DFT results

amorphous Ta2O5 with a surface OH density of 4.7 nm⁻², intact adsorbed SiMe3(NMe2), at a coverage of 0.79/nm²
functional: r2SCAN on r2SCAN+rVV10 geometries
remark: one small patch, and a learned potential made the glass; the surface is metastable, as it has a lower form; at best metastable, as a reacted form is lower
adsorbate-induced vacuum level shift relative to the adsorbate-free surface: -0.26 eV

Si0.5Ge0.5(100)-(2×1), with one H on each dimer atom, reacted tBuOH (split into C4H9O (on Si) and H (on Ge)), coverage 0.82 per nm²
functional: r2SCAN on r2SCAN+rVV10 geometries
remark: one random arrangement of the alloy; other products may be lower
adsorbate-induced vacuum level shift relative to the adsorbate-free surface: -0.40 eV

hydroxylated (0001) surface of wurtzite ZnO with 5.6 bridging OH groups per nm², intact adsorbed Hf(NMe2)4, at a coverage of 0.92/nm²
functional: r2SCAN on r2SCAN+rVV10 geometries
remark: the slab has an unscreened polarization field; a bond of the surface opens
adsorbate-induced vacuum level shift relative to the adsorbate-free surface: 1.40 eV

amorphous HfO2 with 6.7 F per nm², intact adsorbed acetic acid, coverage 0.84 per nm²
functional: r2SCAN on r2SCAN+rVV10 geometries
remark: one small patch, and a learned potential made the glass; the surface is metastable, as it has a lower form; at best metastable, as a reacted form is lower; a bond of the surface opens
adsorbate-induced vacuum level shift relative to the adsorbate-free surface: -0.73 eV

Ge(100)-(2×1) with the dangling bond of every dimer atom saturated by one H, adsorbed product of the step Ge-H* + Si2Cl6 → Ge-Si(SiCl3)Cl2* + HCl (SiCl3 = trichlorosilyl), at a coverage of 0.78/nm²
functional: r2SCAN on r2SCAN+rVV10 geometries
remark: the product may have lower forms
adsorbate-induced vacuum level shift relative to the adsorbate-free surface: 0.26 eV

pristine monoclinic ZrO2(-111), intact adsorbed NH3, at a coverage of 0.75/nm²
functional: r2SCAN on r2SCAN+rVV10 geometries
adsorbate-induced vacuum level shift relative to the adsorbate-free surface: -0.57 eV

Si(100)-(2×1) with the dangling bond of every dimer atom saturated by one Cl, reacted BuPO3H2 (bonded to the surface, from which Cl came loose), at a coverage of 0.42/nm²
functional: r2SCAN on r2SCAN+rVV10 geometries
remark: other products may be lower
adsorbate-induced vacuum level shift relative to the adsorbate-free surface: -0.59 eV

pristine (101) facet of anatase TiO2, intact adsorbed hexafluorobutadiene, at a coverage of 0.86/nm²
functional: r2SCAN on r2SCAN+rVV10 geometries
remark: at best metastable, as a reacted form is lower
adsorbate-induced vacuum level shift relative to the adsorbate-free surface: -0.62 eV

unterminated 4H-SiC(11-20) surface, intact adsorbed pyridine, at a coverage of 0.93/nm²
functional: r2SCAN on r2SCAN+rVV10 geometries
adsorbate-induced vacuum level shift relative to the adsorbate-free surface: -0.48 eV